Calculated properties

Within HSE06 on r2SCAN geometries, a Ga atom (bonded to 5 O; 2.94 Å from the defect) at an O vacancy holding one H (charge +1; as H on metal; the missing O was bonded to 3 In; nearest metals In at 1.9 Å, In at 2.2 Å, In at 2.3 Å, Ga at 2.9 Å and Ga at 3.5 Å) in a-InGaZnO₄ (cooling rate 3 K/ps) (remark: such values missed their lab check; a learned potential made the glass) is found to have a ⁷¹Ga quadrupolar coupling constant C_Q of -9.5 MHz. A Ga atom (bonded to 5 O; 3.81 Å from the defect) at interstitial H (charge -1; as a hydroxyl; nearest metals Ga at 2.6 Å, Ga at 2.6 Å, Ga at 2.7 Å, Ga at 2.8 Å and Ga at 2.8 Å) in a-In-Ga-O (cation ratio In:Ga = 1:5) was studied in LAK on r2SCAN geometries (remark: such values missed their lab check; a learned potential made the glass; metals trap two of the electrons, and in HSE06 such forms are almost never as stable as charge +1; includes a lasting rearrangement of the glass), where its ⁷¹Ga quadrupolar coupling constant C_Q equals 12.5 MHz.